{"formula": "La–S bond scission on electron attachment to gas-phase LaS giving La⁻ and neutral S", "xc": "B2GP-PLYP-D3(BJ)//ωB97X-D3(BJ)", "remark": "not checked against measurements; an atom's spin-orbit lowering may be too small", "reaction threshold energy from thermochemistry at 0 K [eV]": 5.60}
{"formula": "amorphous oxide with a metal composition of In:Ga:Zn = 1:3:2", "case": "In atom (neighbours O at 2.09, 2.14, 2.16, 2.17 and 2.26 Å; nearest metal Zn at 3.03 Å; 5.8 Å from the defect) at an O vacancy holding one H (charge 0; as H on metal; the missing O was bonded to 2 Ga and 1 Zn; nearest metals Ga at 1.7 Å, Zn at 2.0 Å, Ga at 2.8 Å, Ga at 3.3 Å and Ga at 3.3 Å)", "xc": "r2SCAN meta-GGA", "remark": "a learned potential made the glass; it may ionize in a larger cell; this form is never the stable one in HSE06", "l = 0 component of the spin population in the atom's PAW augmentation sphere [electrons]": 0.002, "p-electron spin moment of the atom within its PAW sphere [electrons]": -0.001, "spin-up minus spin-down d occupation in the atom's PAW sphere [electrons]": 0.000}
{"formula": "amorphous Al2O3 with 7.2 OH per nm²", "case": "reaction O-[C4H12NSi]* + Mo(NMe2)4 → O-Mo(NMe2)3* + [C4H12NSi]NMe2 (Mo(NMe2)4 = tetrakis(dimethylamido)molybdenum) at a full inhibitor layer of bis(dimethylamino)dimethylsilane (bound by SiMe2(NMe2)2 + H* → SiC4H12N* + C2H7N; 1.8 per nm²), 1.11 nm² cell", "xc": "rev-vdW-DF2//r2SCAN+rVV10", "remark": "not checked against measurements; an unconfirmed saddle; its electronic state is in doubt; one patch of a glass that a learned potential made; the slab has a lower form", "E_TS relative to the separated reactants [eV]": 2.18, "surface reaction barrier starting from the adsorbed state [eV]": 2.74}
{"formula": "gas-phase dissociative electron attachment e⁻ + Ir(acac)(cod) → Ir(cod) + acac⁻", "case": "acac: acetylacetonato, cod: 1,5-cyclooctadiene", "xc": "B2GP-PLYP-D3(BJ)//ωB97X-D3(BJ)", "remark": "not checked against measurements", "reaction threshold energy from thermochemistry at 0 K [eV]": 2.52}
{"formula": "supported Sn_3 cluster on bare GaN(10-10)", "case": "minimum-energy surface-parallel geometry", "xc": "r2SCAN+rVV10", "shortest Sn-Sn bond length in the cluster [Å]": 2.95, "nearest-neighbor distance to a surface N atom [Å]": 2.23, "net atomic charge summed over the cluster, Bader method [e]": 0.96, "cluster-projected net spin moment, Hirshfeld scheme [μB]": 0.0, "cluster/support interaction energy with the isolated cluster kept at its adsorbed geometry (positive for attraction) [eV]": 5.64}
{"formula": "gaseous FeF2(CO)⁻", "case": "anion of: carbonyldifluoroiron", "xc": "ωB97M-V//ωB97X-D3(BJ)", "remark": "spin-contaminated", "spin multiplicity of the lowest electronic state": 4}
{"formula": "H-transfer step from adsorbed CH3CH2CH2C to the Ir(211) surface, CH3CH2CH2C* → CH2CH2CH2C* + H*", "xc": "rev-vdW-DF2", "d_TS(C-H), breaking bond [Å]": 1.44, "imaginary frequency of the transition state (magnitude, rigid slab) [cm-1]": 745, "net Bader charge of the adsorbate at the transition state [e]": -0.22, "ZPE correction to E_a,fwd [eV]": -0.12}
{"formula": "amorphous oxide with a metal composition of In:Ga:Zn = 2:2:1", "case": "O atom (bonded to 3 Ga; 3.74 Å from the defect) at interstitial H (charge +1; as a hydroxyl; nearest metals Ga at 2.4 Å, In at 2.5 Å, Ga at 2.5 Å, Zn at 2.6 Å and Ga at 2.9 Å)", "xc": "r2SCAN meta-GGA", "remark": "such values missed their lab check; a learned potential made the glass", "nuclear quadrupole coupling constant C_Q of ¹⁷O [MHz]": 4.09, "quadrupolar asymmetry parameter η_Q": 0.12}
{"formula": "the reaction CHOH* → CH* + OH* on Si-terminated PtSi(011) (axes b < a < c)", "xc": "RPBE//rev-vdW-DF2", "forward barrier E_a,fwd, referenced to the adsorbed reactant [eV]": 0.88}
{"formula": "Ru(0001) (clean surface)", "case": "reaction HfCl4 → HfCl3* + Cl* at a full inhibitor layer of butylphosphonic acid (bound by BuPO3H2 → PC4H10O3* + ½ H2; 5.7 per nm²), in-plane cell area 1.57 nm²", "xc": "optB88-vdW//r2SCAN+rVV10", "remark": "not checked against measurements; a higher saddle may lie on the way; an inhibitor lifts off the surface, over an unknown barrier; from a constrained structure, not a true saddle; includes a rearrangement of the surface; the inhibitors move aside, over an unknown barrier; the reference layer relaxed to a lower form", "E_TS relative to the separated reactants [eV]": 1.68, "surface reaction barrier starting from the adsorbed state [eV]": 2.25, "ΔE_TS = E_TS(with inhibitor) − E_TS(without inhibitor), best site on each surface [eV]": 3.92}
{"formula": "Mo(110) (clean surface)", "case": "reaction MoO2Cl2 → MoO2Cl* + Cl* at a full inhibitor layer of chlorotrimethylsilane (bound by SiMe3Cl → SiC3H9* + Cl*; 2.0 per nm²), 1.54 nm² supercell, gas pressure 10 Pa", "xc": "transition-state theory on optB88-vdW//r2SCAN+rVV10", "remark": "not checked against measurements; an unconfirmed saddle; the inhibitors move aside, over an unknown barrier; with estimated vibrations", "E_a(from adsorbed state, 400 °C) in the Arrhenius rate law [eV]": 0.17, "log10(k/s⁻¹) from the adsorbed state at 400 °C": 12.0, "log10 of the back-reaction rate constant in s⁻¹ at 400 °C": 9.7, "log10 of the forward rate per site in s⁻¹ at 400 °C, ignoring the reverse reaction": 4.2}
{"formula": "near-interface regular oxygen atom, a-Al2O3 on a-In3GaZn2O8", "case": "0.1 Å into the amorphous In3GaZn2O8 from interface 1, total charge +1, reaction: O-H → H on another O, sought towards the channel's middle", "xc": "HISS + transition-state theory with a kT/h prefactor", "remark": "one path at one site in one model; not checked against measurements", "log10(k_forward [s⁻¹]), ZPE included, at 125 °C": 9.0, "log10(k_forward [s⁻¹]), ZPE included, at 400 °C": 10.8, "zero-point-corrected log10 of the reverse reaction rate in s⁻¹ at 125 °C": 3.3, "zero-point-corrected log10 of the reverse reaction rate in s⁻¹ at 400 °C": 7.5}
{"formula": "Si(001) surface with a 2×1 surface unit cell and Cl termination", "case": "reaction P(SiH3)3(g) + Cl* → P(SiH3)2* + SiH3Cl(g) (exchange with a surface group; the two bonds swap partners) at a surface Ge atom next to Ge, in-plane supercell area 2.36 nm²", "xc": "r2SCAN+rVV10", "new P-Ge bond length in the product [Å]": 2.33}
{"formula": "wurtzite GaN with 8.33% Ca and 8.33% Ge on the cation sublattice", "case": "relaxed lattice parameters and positions (zero stress), one Ga40Ca4Ge4N48 SQS, no configurational averaging", "xc": "DFT-LDA", "remark": "not checked against measurements", "v_L along c at constant D [km s⁻¹]": 7.66}
{"formula": "V_O near an interface of HfO2/SiO2/Si(001)", "case": "bottom Si(001)/a-SiO2 interface #4, 2.6 Å into the a-SiO2, site bonded to 2 Si", "xc": "HISS", "remark": "one site in one model; includes a wider rearrangement of the stack; not converged with the cell's size; the same calculation in HSE06 missed its lab check", "effective electron correlation energy, U_eff, of the defect in charge state +1 [eV]": -0.54}
{"formula": "clean Si(001)-2×1 at an in-plane strain of −1.5%", "case": "reaction Si2H6(g) → Si2H5* + H* (dissociative adsorption) at the two atoms of one dimer (bare Si and bare Si), in-plane supercell area 2.29 nm²", "xc": "transition-state theory on RPBE//r2SCAN+rVV10", "remark": "r2SCAN+rVV10 missed its lab check on barriers", "log10(rate/s⁻¹) per free site from the gas at 1 Torr, 400 °C": -2.0, "log10(rate/s⁻¹) per free site from the gas at 1 Torr, 600 °C": -1.2, "log10(rate/s⁻¹) per free site from the gas at 1 Torr, 800 °C": -0.7, "log10(rate/s⁻¹) per free site from the gas at 1 Torr, 1000 °C": -0.4}
{"formula": "OH-terminated amorphous SiO2 (4.1 OH nm⁻²)", "case": "O atom (in H3OSi; bonded to H and Si; accepting an H bond from O, donating an H bond to O) of the adsorbed product of the step O-SiH2I* + H2O → O-SiH2(OH)* + HI (earlier: SiH2I2 binds at O-H and loses I as HI), surface coverage 0.69 nm⁻²", "xc": "PBEsol ΔSCF on r2SCAN+rVV10 geometries", "remark": "not checked against measurements; one small patch, and a learned potential made the glass; the surface is metastable, as it has a lower form; the product may have lower forms", "O 1s binding energy shift relative to O bonded to 2 H in gas-phase H2O [eV]": -1.55}
{"formula": "V_O + 2H defect complex in low-density amorphous InGaZnO4 (4.75 g cm⁻³)", "case": "E_F = E_C, with ½O2 and ½H2 as reference states", "xc": "DD-PBE0", "remark": "a learned potential made the glass; not checked against measurements", "site-to-site variation (standard deviation) of ΔH_f for the defect with charge +2 [eV]": 0.55, "site-to-site variation (standard deviation) of ΔH_f for the defect with charge 0 [eV]": 0.54}
{"formula": "single GeS sheet adopting the SnS crystal structure", "case": "with -2% strain applied along armchair at constant zigzag lattice parameter, initialized polar and then relaxed", "xc": "r2SCAN meta-GGA", "remark": "not checked against measurements", "lattice parameter in the armchair direction [Å]": 4.596, "a_zigzag [Å]": 3.535, "distance between the top and bottom atomic planes [Å]": 2.61, "armchair component of the polar cation displacement [Å]": 0.691, "in-plane dipole moment per unit area (2D polarization) [pC/m]": 550, "cation effective charge over the full polar displacement [e]": 4.0}
{"formula": "vdW heterobilayer (top layer PtS2, bottom layer GaS, parallel alignment, AbbA BcA stacking)", "case": "sites labeled bottom to top, uppercase for anions and lowercase for cations, strained to the same lattice parameter", "xc": "r2SCAN+rVV10", "remark": "not checked against measurements", "VBM relative to the vacuum level above (at 0.23 of the way from Γ to K) [eV]": -6.325, "layer-projected weight of the valence band maximum (VBM) on layer 1 from the bottom [%]": 47, "layer-projected weight of the valence band maximum (VBM) on layer 2 from the bottom [%]": 53, "conduction-band minimum E_CBM at fractional position 0.46 along Γ→M, with the vacuum level above set to zero [eV]": -4.648, "layer-projected weight of the conduction band minimum (CBM) on layer 1 from the bottom [%]": 3, "layer-projected weight of the conduction band minimum (CBM) on layer 2 from the bottom [%]": 97}
{"formula": "Te at the Σ5 (210)[001] symmetric tilt grain boundary in fcc Cu", "case": "substituting for Cu 1.7 Å from the boundary plane, one solute atom per 0.86 nm²", "xc": "r2SCAN meta-GGA", "remark": "this method missed its lab check", "segregation energy relative to a substitutional site in bulk Cu (negative = favorable segregation) [eV]": -0.68}
{"formula": "the aqueous cleavage of the Ge-Ge bond of Ge(GeH3)2F-GeH3 (a cluster model of germanium) by water", "case": "3 further explicit waters, in pure water, direct path with no adduct", "xc": "ωB97M-V/SMD//B3LYP-D4", "remark": "this method missed its lab check; a lower path may exist; ωB97M-V's barriers for Ge and SiGe are far above those from measured etch rates", "effective activation Gibbs energy at 25 °C (maximum rise above the lowest preceding minimum, reactants included) [kJ mol⁻¹]": 151.5, "log10 of the reaction rate per bond in 1/s from the Eyring equation for pure water at 25 °C": -13.7}
{"formula": "pre-reaction complex of the gas-phase protolysis ScCl3 + (CH3)2NNH2 → Sc(CH3N(CH3)NH)Cl2 + HCl", "case": "calculated as a singlet", "xc": "PW6B95-D3(BJ)//ωB97X-D3(BJ)", "remark": "not checked against measurements", "H_rel (298 K, separated reactants as zero) [kJ mol⁻¹]": -175.3}
{"formula": "aqueous C4H5O6⁻ ion", "case": "singlet, protonated at alcohol O ×2 and carboxyl O; ligand, in any protonation state: L-tartrate", "xc": "B3LYP-D4/C-PCM with 12 explicit outer waters", "average number of H-bonds donated to outer-shell waters": 2, "average number of H-bonds accepted from outer-shell waters": 7}
{"formula": "neutral C atom interacting with a neutral Mo atom in vacuum", "case": "lowest-lying state found, central collision (b = 0), energy in the centre-of-mass frame", "xc": "scalar-relativistic Hartree-Fock", "remark": "not checked against measurements", "closest-approach distance at 1000 eV [Å]": 0.4012, "closest-approach distance at 3000 eV [Å]": 0.2567}
{"formula": "chromium substituting for tungsten next to one hydrogen adatom in free-standing monolayer 2H-WSe2", "xc": "rev-vdW-DF2", "remark": "the same atoms are lower as another defect; its spin or shape changed in this method; a lower bound, as the guest's own compounds aren't counted; not checked against measurements", "E_f(X⁰) under W-rich conditions (μ_Cr from bulk bcc Cr, μ_H from gas-phase H2) [eV]": 1.66, "E_f(X⁰) under Se-rich conditions (μ_Cr from bulk bcc Cr, μ_H from gas-phase H2) [eV]": 0.18}
{"formula": "AlH on Pt(111)", "xc": "RPBE//rev-vdW-DF2", "remark": "the same calculation in rev-vdW-DF2 missed its lab check", "ΔE_f vs. Al(s) and H2(g) [eV]": -1.72}
{"formula": "the gas-phase dissociative ionization e⁻ + GeH2(GeH3) → GeH(GeH3) + H⁺ + 2 e⁻", "xc": "B2GP-PLYP-D3(BJ)//ωB97X-D3(BJ)", "remark": "not checked against measurements", "reaction threshold energy from thermochemistry at 0 K [eV]": 16.04}
{"formula": "HCO adsorbate on the N/Ti-terminated TiN(100) facet", "xc": "RPBE//rev-vdW-DF2", "remark": "the same calculation in rev-vdW-DF2 missed its lab check", "E_f [CH4(g)/H2O(g)/H2(g) reference] [eV]": 2.51}
{"formula": "acid hydrolysis of the B–F bond in [B(OH)3–F]⁻ by H3O⁺ in aqueous solution", "case": "dissociative route in 1 M etchant with 3 extra explicit solvent waters", "xc": "LC-ωPBE-D3(BJ)/SMD//B3LYP-D4", "remark": "this method missed its lab check", "ΔG of the reactant complex vs. separated reactants (25 °C) [kJ mol⁻¹]": -8.3, "Gibbs energy of the first transition state relative to the separated reactants (B-F breaks and H transfer, 25 °C) [kJ/mol]": 35.4, "intermediate-state free energy ΔG measured from the separate reactants at 25 °C (bond ruptured, nothing bound in its place) [kJ mol⁻¹]": -4.5, "ΔG(TS2, B–O formation + H transfer) vs. separated reactants at 25 °C [kJ mol⁻¹]": 27.8, "Gibbs free energy of the product complex relative to the separated reactants at 25 °C [kJ mol⁻¹]": 13.6}
{"formula": "amorphous indium-gallium oxide (3:1 In:Ga)", "case": "O atom (bonded to 3 In; 2.83 Å from the defect) at an O vacancy holding one H (charge +1; as H on metal; the missing O was bonded to 3 In and 1 Ga; nearest metals Ga at 1.7 Å, In at 2.2 Å, In at 2.5 Å, Ga at 3.3 Å and In at 3.4 Å)", "xc": "HSE06 on r2SCAN geometries", "remark": "such values missed their lab check; a learned potential made the glass", "nuclear quadrupole coupling constant C_Q of ¹⁷O [MHz]": 6.17}
{"formula": "an O vacancy near the interface of amorphous Al2O3 on β-Ga2O3(-201)", "case": "6.0 Å into the β-Ga2O3 from interface 1, total charge +1, reaction: H in the O vacancy → the vacancy + H on a nearby anion", "xc": "HISS + transition-state theory with a kT/h prefactor", "remark": "one path at one site in one model; not checked against measurements", "log10(k_forward [s⁻¹]), ZPE included, at 125 °C": -12.9, "log10(k_forward [s⁻¹]), ZPE included, at 400 °C": -2.1, "zero-point-corrected log10 of the reverse reaction rate in s⁻¹ at 125 °C": 5.0, "zero-point-corrected log10 of the reverse reaction rate in s⁻¹ at 400 °C": 8.5}